First-principles data

Calculations on monoclinic NbFePt3 in C2/c with r2SCAN meta-GGA yield a mean Bader effective charge QB of Nb of 1.56 e, a mean Bader effective charge QB of Fe of 0.65 e and a mean Bader effective charge QB of Pt of -0.74 e.
With r2SCAN meta-GGA, we obtain for orthorhombic MgNbZnIn in Pmmm an absorption cross section per unit volume of a small sphere in water from 400 to 700 nm of 13 μm²/μm³ and an absorption cross section per unit volume of a small sphere in water from 700 to 1350 nm of 5.3 μm²/μm³.
Calculations on tetragonal MnCu5Ga2 in P4/mmm with r2SCAN meta-GGA yield an avg. Bader vol. (Mn) of 11.4 Å³, an avg. Bader vol. (Cu) of 12.5 Å³ and an avg. Bader vol. (Ga) of 13.5 Å³.
Calculations on monoclinic zinc bisulfate (Zn(HSO4)2) in P21/c with r2SCAN meta-GGA yield a Pugh's ductility index (B/G) of 1.79, a longitudinal speed of sound of 4.83 km/s, a transverse sound velocity of 2.73 km/s, an average acoustic velocity of 3.04 km/s, a Debye temperature TD of 405 K and a minimum lattice thermal conductivity κ_min of 1.1 W/m-K.
Calculations on cubic TiMn2Co in F-43m with r2SCAN meta-GGA yield a magnetic moment per atom of 0.2 μB/atom.
With r2SCAN meta-GGA, we obtain for Sr2CaPtO6 in P21/c a density of states at the Fermi energy of 0.38 per eV per atom.
With r2SCAN meta-GGA, we obtain for Q-phase sodium metaniobate an electron band mass of 0.62 m_e.
Calculations on Rb2LiPCl6 in Fm-3m with r2SCAN+rVV10 yield an energy separation between the two highest valence bands of 1.02 eV.
With r2SCAN meta-GGA, we obtain for Tb2Ir3Ge5 in Ibam an avg. Bader vol. (Tb) of 16.7 Å³, an avg. Bader vol. (Ir) of 22.0 Å³ and an avg. Bader vol. (Ge) of 16.0 Å³.
With r2SCAN meta-GGA, we obtain for Rh2MnSi in P4/mmm a Re(ε) at 633 nm of 3.7 and an imaginary permittivity ε″ at 633 nm of 30.
With r2SCAN meta-GGA, we obtain for K5RhO4 in Pmmn an energy above the hull (EAH) of 23 meV atom⁻¹, an E_coh per atom of 3.33 eV atom⁻¹ and a crystal density of 3.36 g/cm³.
With r2SCAN meta-GGA, we obtain for hexagonal Ca2ZrIr3 in P63/mmc an enthalpy of formation of -0.6 eV atom⁻¹.